optB88-vdW gives Al2Ga2Sb3P (space group Cmm2) a shear modulus (Hill average) of 32.20 GPa, a Young's modulus (Hill average) of 80.07 GPa, a highest zone-centre vibration of the computed cell of 357.1 cm⁻¹, an energy of mixing from Ga4Sb3P and Al4Sb3P in the P-43m structure of 2.372 meV/atom, a Poisson's ratio (Hill average) of 0.243 and a Vickers hardness (empirical estimate) of 4.863 GPa. MACE-MPA-0 (machine-learned potential) gives MoNZr (space group P4/nmm) a shear modulus (Hill average) of 116.8 GPa, a Young's modulus (Hill average) of 305.6 GPa, an elastic constant C11 of 444.8 GPa, an elastic constant C12 of 192.2 GPa, an elastic constant C13 of 168.8 GPa and an elastic constant C33 of 437.0 GPa. MACE-MPA-0 (machine-learned potential) gives MgSeTe4Zn4 (space group Imm2) a shear modulus (Hill average) of 18.60 GPa, a Young's modulus (Hill average) of 49.02 GPa, a Poisson's ratio (Hill average) of 0.318, a longitudinal speed of sound in a polycrystal of 3.757 km/s, a transverse speed of sound in a polycrystal of 1.943 km/s and an elastic Debye temperature of 209.6 K. PET-OMAD-S (machine-learned potential) gives AlAsHgSeTe3 (space group P1) a shear modulus (Hill average) of 9.29 GPa, a Young's modulus (Hill average) of 24.53 GPa, a Poisson's ratio (Hill average) of 0.321, a longitudinal speed of sound in a polycrystal of 2.409 km/s, a transverse speed of sound in a polycrystal of 1.238 km/s and an elastic Debye temperature of 133.0 K. DFT (PBEsol) predicts that Cs2SrCdCl6 (space group Fm-3m) has a shear modulus (Hill average) of 11.68 GPa, a Young's modulus (Hill average) of 30.86 GPa, an elastic constant C11 of 56.80 GPa, an elastic constant C12 of 14.64 GPa and an elastic constant C44 of 7.70 GPa. PET-OMat-S (machine-learned potential) gives Ni3Ti5 (space group P4/mmm) a shear modulus (Hill average) of 45.88 GPa, a Young's modulus (Hill average) of 123.8 GPa, an elastic constant C11 of 187.4 GPa, an elastic constant C12 of 100.6 GPa, an elastic constant C13 of 122.3 GPa and an elastic constant C33 of 160.1 GPa. DFT (PBEsol) gives ordered InSe0.5S0.5 (space group R3m) a shear modulus (Hill average) of 19.66 GPa, a Young's modulus (Hill average) of 51.37 GPa, an elastic constant C11 of 76.22 GPa, an elastic constant C12 of 33.69 GPa, an elastic constant C13 of 28.22 GPa and an elastic constant C33 of 66.66 GPa. SevenNet-0 (machine-learned potential) predicts that BrF2K3 (space group Immm) has a shear modulus (Hill average) of 10.21 GPa, a Young's modulus (Hill average) of 26.28 GPa, a Poisson's ratio (Hill average) of 0.287, a longitudinal speed of sound in a polycrystal of 3.732 km/s, a transverse speed of sound in a polycrystal of 2.041 km/s and an elastic Debye temperature of 227.1 K. PET-OMAD-S (machine-learned potential) gives As4BeGe2Mg (space group I-4) a shear modulus (Hill average) of 30.66 GPa, a Young's modulus (Hill average) of 78.86 GPa, an elastic constant C11 of 88.23 GPa, an elastic constant C12 of 47.66 GPa, an elastic constant C13 of 47.61 GPa and an elastic constant C33 of 90.79 GPa. PET-OMat-S (machine-learned potential) gives Al3BP3Sb (space group Amm2) a shear modulus (Hill average) of 49.12 GPa, a Young's modulus (Hill average) of 122.8 GPa, a Poisson's ratio (Hill average) of 0.250, a Vickers hardness (empirical estimate) of 7.418 GPa, a longitudinal speed of sound in a polycrystal of 6.863 km/s and a transverse speed of sound in a polycrystal of 3.964 km/s. DFT (PBEsol) predicts that O6PbSW (space group P3) has a shear modulus (Hill average) of 22.66 GPa, a Young's modulus (Hill average) of 57.97 GPa, an elastic constant C11 of 91.79 GPa, an elastic constant C12 of 39.87 GPa and an elastic constant C13 of 29.40 GPa. HSE06+D3(BJ) predicts that Au4BrI3S4 (space group P1) has a shear modulus (Hill average) of 16.61 GPa, a Young's modulus (Hill average) of 41.77 GPa, a highest zone-centre vibration of the computed cell of 458.3 cm⁻¹, an energy of mixing from AuSBr and AuSI in the P-1 structure of 0.691 meV/atom, a Poisson's ratio (Hill average) of 0.257 and a longitudinal speed of sound in a polycrystal of 2.632 km/s. PET-OMat-S (machine-learned potential) gives KNaLiSb (space group R3m) a shear modulus (Hill average) of 9.19 GPa, a Young's modulus (Hill average) of 22.29 GPa, an elastic constant C11 of 40.25 GPa, an elastic constant C12 of 8.34 GPa, an elastic constant C13 of 3.10 GPa and an elastic constant C33 of 17.74 GPa. PET-OMat-S (machine-learned potential) predicts that Al9Pt2Sr (space group P6/mmm) has a shear modulus (Hill average) of 38.75 GPa, a Young's modulus (Hill average) of 100.5 GPa, an elastic constant C11 of 146.3 GPa, an elastic constant C12 of 77.73 GPa, an elastic constant C13 of 46.27 GPa and an elastic constant C33 of 121.5 GPa. PET-OMAD-S (machine-learned potential) predicts that AlCuRu2 (space group P4/mmm) has a shear modulus (Hill average) of 87.22 GPa, a Young's modulus (Hill average) of 230.7 GPa, an elastic constant C11 of 382.5 GPa, an elastic constant C12 of 78.63 GPa, an elastic constant C13 of 189.1 GPa and an elastic constant C33 of 267.9 GPa. PET-OMat-S (machine-learned potential) predicts that Cr3MoW2 (space group Amm2) has a shear modulus (Hill average) of 113.1 GPa, a Young's modulus (Hill average) of 294.6 GPa, a highest zone-centre vibration of the computed cell of 305.5 cm⁻¹, an energy of mixing from WCr2 and WMo2 in the I4/mmm structure of 32.88 meV/atom, a Poisson's ratio (Hill average) of 0.302 and a longitudinal speed of sound in a polycrystal of 5.689 km/s.